First-principles data

## bare Ru(0001), reaction [C4H9S]* + CoCp(CO)2 → C5H5* + [C4H9S]Co(CO)2 (CoCp(CO)2 = dicarbonyl(cyclopentadienyl)cobalt) at a full inhibitor layer of butanethiol (bound by BuSH → C4H9S* + ½ H2; 5.7 per nm²), 1.57 nm² cell
optB88-vdW//r2SCAN+rVV10 results
remark: not checked against measurements; other bonds change too
overall energy change of reaction from isolated reactants to isolated products: 2.42 eV

## the reaction MoOCl4* + H* → MoOCl3* + HCl* on Mo(321)
RPBE//rev-vdW-DF2 results
remark: this method puts whole depositions too far uphill
reaction energy relative to isolated adsorbed species, without coadsorbate interactions: 1.04 eV

## alpha-cristobalite SiO2 (101) surface, single silanol coverage 4.9 /nm², reaction O-Mo(NtBu)2(NMe2)* → O-MoH(NtBu)2* + MeN=CH2 (β-hydride elimination; following O-H* + Mo(NtBu)2(NMe2)2 → O-Mo(NtBu)2(NMe2)* + HNMe2; the grafted Mo is bonded to one O of the surface), 1.63 nm² cell
RPBE//r2SCAN+rVV10 results
remark: not checked against measurements
energy of reaction to the separated products: 1.55 eV
best-site reaction energy, products separated: 1.52 eV
reaction energy with products still adsorbed: 1.88 eV
desorption energy of the gaseous product: -0.34 eV

## the reaction cyclo[CCCH2CH2CCCH2CH]* + O* → cyclo[CCCH2CHCCCHCH2]* + OH* on Rh(211)
r2SCAN+rVV10//rev-vdW-DF2 results
remark: not checked against measurements; the slab's lower magnetic state isn't used
reaction energy relative to isolated adsorbed species, without coadsorbate interactions: -0.25 eV

## bare Si(111), with adatoms and rest atoms (2×2), etch step Cl2(g) → 2 Cl (each on 1 Si) (Cl2 breaking its Cl-Cl bond), 1.54 nm² cell
rev-vdW-DF2//r2SCAN+rVV10 results
remark: not checked against measurements
reaction energy ΔEr from the isolated reactants to the product: -5.02 eV

## W(110) with 3.5 Cl per nm² on its terrace, etch step *WCl4 + *Cl → WCl5(g) (the W is an adatom, and takes Cl from the terrace), 1.13 nm² cell
rev-vdW-DF2//r2SCAN+rVV10 results
remark: not checked against measurements; the open-shell product is less sure
net reaction energy after product desorption: 6.31 eV
product desorption energy: 5.49 eV
E_des of the product from its lowest-energy adsorbed state found: 5.65 eV